Computed values

a-SiO2/a-InGaZnO4 stack (model 2), added F atom (bonded to 2 In at 2.10 to 2.24 Å with an angle of 111°; 0.9 Å into the amorphous InGaZnO4 from the interface) at an O vacancy with added 2 F (charge 0; at the interface) in a stack by HSE06 (remark: one small model of the interface) -> IAO partial charge on F in the ground state -0.55 e
amorphous HfO2 on monolayer WSe2, added F atom (bonded to 1 Hf at 1.92 Å; 0.1 Å into the monolayer WSe2 from the interface) at a Se vacancy with added 2 F (charge -1; spin moment 1 μB; 1.3 Å into the monolayer WSe2 from the interface) in a stack by HSE06 on HSE06+D3(BJ) geometries (remark: one small model of the interface) -> IAO partial charge on F in the ground state -0.52 e
HfO2/SiO2/Si(001), added F atom (bonded to 1 Si at 1.60 Å; 0.8 Å into the amorphous SiO2 from the Si/SiO2 interface at the channel's lower face) at a Si dangling bond (backed by two Si and one O) with added F (charge 0; 0.1 Å into the amorphous SiO2 from the Si/SiO2 interface at the channel's lower face) in a stack by HSE06 (remark: one small model of the interface) -> IAO partial charge on F in the ground state -0.54 e